First-principles data

DFT-r2SCAN gives trigonal Cd1 O6 S1 Ti1 in P3̄1c, no. 163 a calculated energy gap of 2.43 eV.

r2SCAN+D3(BJ) gives Y6SiC2I6 in C2/m a calculated energy gap of 0.69 eV.

DFT-r2SCAN gives Mo2Al3 in I4/mmm (on the lattice of Fe2Al3) a calculated energy gap of 0.00 eV.

DFT-HSE06 predicts that orthorhombic Be1 Ge1 P4 Sn1 Zn1 in Ama2, no. 40 has a calculated energy gap of 0.71 eV.

HSE06+D3 predicts that trigonal Hf2 S1 Se5 Ti1 in P3m1, no. 156 (+1.5% biaxial strain in the (0001) plane, other dimensions held) has a calculated energy gap of 0.76 eV.

DFT-HSE06 predicts that orthorhombic B2 Ga1 In4 P7 in Imm2, no. 44 (+1% biaxial strain in the (010) plane) has a calculated energy gap of 1.04 eV.

DFT-PBEsol predicts that orthorhombic Co1 Ni1 Zn1 Zr1 in F222, no. 22 (remark: doubtful: it relaxed to a cell whose proportions differ from the given one's by over 8%) has a calculated energy gap of 0.00 eV.

PBE0 gives CdTeMoO6 in P-421m (+1% uniaxial strain along [110]) a calculated energy gap of 5.04 eV. When unstrained CdTeMoO6 (tetragonal, P-421m) is measured, the band gap is 3.59 eV.

TASK predicts that rhombohedral Al2 C1 N1 O1 Sc1 in R3̄m, no. 166 has a calculated energy gap of 0.77 eV.

HSE12 predicts that orthorhombic Ag1 K1 O2 in Pmmm, no. 47 (-3% biaxial strain in the (001) plane, other dimensions held) has a calculated energy gap of 2.93 eV.

DFT-PBEsol gives tetragonal Fe1 Ga2 Pt1 in P4/mmm, no. 123 (on the lattice of FeNiGa2) a calculated energy gap of 0.00 eV.

DFT (LDA) predicts that cubic perovskite BaNbO3 in Pm-3m (at 12 GPa) has a calculated energy gap of 0.00 eV.

DFT-HSE06 gives monoclinic As1 Cu3 S3 Se1 in Cm, no. 8 (-2.25% biaxial strain in the (010) plane) (remark: doubtful) a calculated energy gap of 0.55 eV.

DFT-HSE06 gives Ge3Si4C3 in Cm (at 16 GPa) a calculated energy gap of 0.00 eV.

SOGGA predicts that orthorhombic Ta1 V2 in Cmmm, no. 65 has a calculated energy gap of 0.00 eV. As measured, Ta1 V2 (C-15, Fd-3m) has a band gap of 0 eV (a metal, no gap).

DFT-r2SCAN predicts that hexagonal Cu6 Ga1 Pt1 in P6̄m2, no. 187 has a calculated energy gap of 0.00 eV.

BEEF-vdW predicts that cubic Al1 O6 Ru1 Sr2 in Fm3̄m, no. 225 (-1% biaxial strain in the (001) plane) (remark: not the ground state) has a calculated energy gap of 0.00 eV.

DFT-r2SCAN gives orthorhombic Al1 As1 Ga1 N1 in Pmm2, no. 25 (Pmm2 order with 44% unlike pairs) a calculated energy gap of 0.00 eV.

DFT-PBEsol predicts that MnRu3 in Pmmn (+2.4% biaxial strain in the (001) plane) has a calculated energy gap of 0.00 eV.

TASK predicts that tetragonal Ba1 Cu2 Se4 in I4₁/a, no. 88 has a calculated energy gap of 0.00 eV.

GW (G₀W₀@HSE06) gives orthorhombic In1 Mn2 O7 Y1 in Imma, no. 74 a calculated energy gap of 3.24 eV.

PBEsol+DMFT gives rhombohedral Co1 O1 Sc2 in R3̄m, no. 166 (-3% uniaxial strain along [0001], other dimensions held) a calculated energy gap of 0.00 eV.

PBE0 gives monoclinic Bi6 S2 Se4 Te3 in Cm, no. 8 a calculated energy gap of 2.26 eV.

rMS-RPBEl gives monoclinic Ag5 In4 Ni1 in C2/m, no. 12 (+1.2% biaxial strain in the (001) plane) a calculated energy gap of 0.00 eV.

DFT-r2SCAN predicts that UGa in Cmmm (started as Cmcm) has a calculated energy gap of 0.00 eV.

DFT-HSE06 predicts that γ-MoC (+1.5% biaxial strain in the (0001) plane) has a calculated energy gap of 0.00 eV. Experimentally, unstrained MoC (phase not stated) has a band gap of 0 eV (a metal, no gap).

DFT-HSE06 predicts that tetragonal Ge2 N4 Si1 in I4̄2d, no. 122 (+2% uniaxial strain along [001], other dimensions held) has a calculated energy gap of 4.16 eV.

DFT-PBEsol predicts that monoclinic Cu1 Ni3 Rh3 in Cm, no. 8 has a calculated energy gap of 0.00 eV.

DFT-HSE06 predicts that rhombohedral Al2 B1 Ga2 P5 in R3m, no. 160 (R3m order with 0% unlike pairs) has a calculated energy gap of 1.59 eV.

PBEsol+DMFT gives trigonal Fe1 Ni1 Te1 in P3̄m1, no. 164 a calculated energy gap of 0.00 eV.

optB86b-vdW gives trigonal Co3 Cu1 In4 in P3m1, no. 156 a calculated energy gap of 0.00 eV.

optPBE-vdW gives Ni2BiSbAs2 in P21 a calculated energy gap of 0.00 eV.